Calculated properties

We ran HSE06 on Mn4Co3Ni(110) (P4/mmm, #123) (d_slab = 8.0 Å) and found that its density of states within about 0.2 eV of the Fermi level is 0.241 states/eV per atom and its largest spin moment on one atom is 3.996 μB.
We ran PBEsol on a (101) film of CoAu5 (about 11 Å thick ({331} on the underlying cubic axes)) and found that its density of states within about 0.2 eV of the Fermi level is 0.693 states/eV per atom, its spin polarisation near the Fermi level is -49.61 % and its largest spin moment on one atom is 1.907 μB.
When Rb3O4F(100) (I4/mmm, #139) (d_slab = 10.1 Å) is calculated with LDA, the density of states within about 0.2 eV of the Fermi level is 1.438 states/eV per atom.
When V6Ga2C(101) (I4/mmm, #139) (d_slab = 4.4 Å) is calculated with PBEsol, the density of states within about 0.2 eV of the Fermi level is 1.297 states/eV per atom.
When the (11-20) surface of CoNi2Cu5 (R3m) (3.7 Å film) is calculated with PBEsol (remark: doubtful), the density of states within about 0.2 eV of the Fermi level is 0.784 states/eV per atom.
When Mg4In3(001) (Immm, #71) (d_slab = 11.1 Å) is calculated with PBEsol (remark: doubtful), the density of states within about 0.2 eV of the Fermi level is 0.484 states/eV per atom.
We ran HSE06 on La2Cu2GeSn (P-6m2) (remark: doubtful) and found that its density of states within about 0.2 eV of the Fermi level is 0.230 states/eV per atom.
When Y4HfN5(110) (I4/m, #87) (d_slab = 10.7 Å) is calculated with HSE06, the density of states within about 0.2 eV of the Fermi level is 0.236 states/eV per atom.
When Pd3CuGa2(110) (P4/mmm, #123) (d_slab = 6.6 Å) is calculated with HSE06 (remark: doubtful), the density of states within about 0.2 eV of the Fermi level is 0.161 states/eV per atom.
We ran HSE06 on Hf3Pd2NiGaAl2 (Amm2, #38) and found that its density of states within about 0.2 eV of the Fermi level is 0.212 states/eV per atom.
We ran HSE06 on BaAuIn3(100) (I4mm, #107) (d_slab = 9.5 Å) and found that its density of states within about 0.2 eV of the Fermi level is 0.460 states/eV per atom.
When the (101) surface of Hf2Ru (P4/mmm) (12.3 Å film) is calculated with optPBE-vdW, the density of states within about 0.2 eV of the Fermi level is 0.843 states/eV per atom.
When MnFe2Co(11-20) (P-6m2, #187) (d_slab = 7.3 Å) is calculated with PBEsol (remark: doubtful), the density of states within about 0.2 eV of the Fermi level is 1.259 states/eV per atom, the spin polarisation near the Fermi level is -2.40 % and the largest spin moment on one atom is 2.625 μB.
We ran HSEsol on Mn2Hg5(100) (P4/mbm, #127) (d_slab = 4.9 Å) and found that its density of states within about 0.2 eV of the Fermi level is 0.397 states/eV per atom and its largest spin moment on one atom is 4.477 μB.
We ran HSE06 on the (10-10) surface of ScZr8 (P6/mmm) (7.4 Å film) and found that its density of states within about 0.2 eV of the Fermi level is 1.226 states/eV per atom.
When the (001) surface of Pt3Sn2 (Pnma) (8.8 Å film) is calculated with N12 (remark: doubtful), the density of states within about 0.2 eV of the Fermi level is 0.616 states/eV per atom.
When Ni3Cu4 (C2/m, #12) is calculated with PBEsol, the density of states within about 0.2 eV of the Fermi level is 0.935 states/eV per atom, the spin polarisation near the Fermi level is -18.10 % and the largest spin moment on one atom is 0.148 μB.
We ran r2SCAN on Ta2NbMo5 (I4/mmm, #139) and found that its density of states within about 0.2 eV of the Fermi level is 0.510 states/eV per atom.
When the (101) surface of Ti5GeSb2 (I4/mcm) (6.9 Å film) is calculated with LDA, the density of states within about 0.2 eV of the Fermi level is 1.346 states/eV per atom.
We ran r2SCAN on the (100) surface of NbPtPd4 (Cmmm) (7.8 Å film) and found that its density of states within about 0.2 eV of the Fermi level is 0.628 states/eV per atom.
When the (110) surface of Pt3CuAl2 (P4/mmm) (6.0 Å film) is calculated with r2SCAN+SOC (remark: doubtful), the density of states within about 0.2 eV of the Fermi level is 0.470 states/eV per atom.
When TaVB3 (Cmcm) is calculated with r2SCAN+SOC, the density of states within about 0.2 eV of the Fermi level is 0.320 states/eV per atom.
When Mg2Pd3Zn (P4/mmm, #123) is calculated with v2-sregTM, the density of states within about 0.2 eV of the Fermi level is 0.284 states/eV per atom.
When a (110) thin film of W2IrRh (t ≈ 8 Å, outermost Rh atoms replaced with Co) is calculated with HSEsol, the density of states within about 0.2 eV of the Fermi level is 0.504 states/eV per atom and the spin polarisation near the Fermi level is -2.16 %.
We ran PBEsol on ScPd7Ge2 (I4/mmm) and found that its density of states within about 0.2 eV of the Fermi level is 0.331 states/eV per atom, its shear modulus (Hill average) is 55.75 GPa, its Young's modulus (Hill average) is 150.5 GPa, its elastic constant C11 is 230.4 GPa, its elastic constant C12 is 144.9 GPa and its elastic constant C13 is 127.8 GPa.
When UCuPO(100) (P4/nmm, #129) (d_slab = 7.4 Å) is calculated with r2SCAN, the density of states within about 0.2 eV of the Fermi level is 0.294 states/eV per atom, the spin polarisation near the Fermi level is 80.18 % and the largest spin moment on one atom is 2.110 μB.
When Fe3Al4(100) (I4/mmm, #139) (d_slab = 5.9 Å) is calculated with PBEsol, the density of states within about 0.2 eV of the Fermi level is 0.834 states/eV per atom, the spin polarisation near the Fermi level is -20.07 % and the largest spin moment on one atom is 2.472 μB.
When Ta2Mo5 (R-3m, #166) is calculated with MGGAC, the density of states within about 0.2 eV of the Fermi level is 0.426 states/eV per atom.
When Mg4Pt2Ga3(001) (C2/m, #12) (d_slab = 10.9 Å) is calculated with EV93 (remark: doubtful), the density of states within about 0.2 eV of the Fermi level is 0.401 states/eV per atom.
When CoPdNi3(010) (Cm, #8) (d_slab = 3.8 Å) is calculated with PBEsol, the density of states within about 0.2 eV of the Fermi level is 1.562 states/eV per atom, the spin polarisation near the Fermi level is -77.43 % and the largest spin moment on one atom is 2.044 μB.
We ran HSE06 on the (110) surface of Sc3AuAl2 (P4/mmm) (9.6 Å film) and found that its density of states within about 0.2 eV of the Fermi level is 0.538 states/eV per atom.
When VRu2Zn(110) (Fm-3m, #225) (d_slab = 4.2 Å) is calculated with r2SCAN+SOC, the density of states within about 0.2 eV of the Fermi level is 1.078 states/eV per atom.